Simulation summary

Task: estimate the MACE-MPA-0 (machine-learned potential) result for Ni2GaAs (Pmc21) (+2% biaxial strain in the (001) plane).
Answer: strain-induced change in total energy 3.662 meV atom⁻¹ and half-trace of the in-plane stress tensor (compression negative) 2.081 GPa